Calculations on MoO2I2* → MoO2I* + I* on Mo(110) precovered with 14.3 Zn/nm² (cell cross-section 1.12 nm^2) with harmonic transition-state theory on RPBE//rev-vdW-DF2 (remark: may be too fast, as any rise to the separated fragments isn't counted) yield a log10 of the reaction probability per gas-surface collision at 300 °C of -6.1.
With harmonic transition-state theory on r2SCAN+rVV10//rev-vdW-DF2, we obtain for O3* dissociation to O2* + O* on O/Ir(111) with an initial coverage of 9.7 O atoms/nm² (cell cross-section 1.03 nm^2) (remark: the same calculation in rev-vdW-DF2 missed its lab check on clean surfaces' barriers; the layer rearranges into a higher form than its reference, and a lower one may exist; the search may have missed a lower arrangement of the layer; the barrier may be too low, as DFT didn't follow the whole path; any barrier to entering the layer is left out) a log10 of the reactive sticking probability at 300 °C, assuming no blocking by the layer of 0.0.
Calculations on O2 dissociation (O2* → 2 O*) on Ru(0001) with 9.8 preadsorbed CO per nm² (cell cross-section 1.02 nm^2) with harmonic transition-state theory on RPBE//rev-vdW-DF2 (remark: any barrier to entering the layer is left out) yield a log10 of the reactive sticking probability at 300 °C, assuming no blocking by the layer of 0.0.
Calculations on the surface reaction Rh(CH2CHCH2)3(ads) → Rh(CH2CHCH2)2(ads) + CH2CHCH2(ads) on CO-covered Rh(211) (7.3 CO per nm²) (cell cross-section 1.78 nm^2) with harmonic transition-state theory on rev-vdW-DF2 (remark: this method missed its lab check on clean surfaces' barriers; any barrier to entering the layer is left out; may be too fast, as any rise to the separated fragments isn't counted) yield a log10 of the reactive sticking probability at 300 °C, assuming no blocking by the layer of 0.0.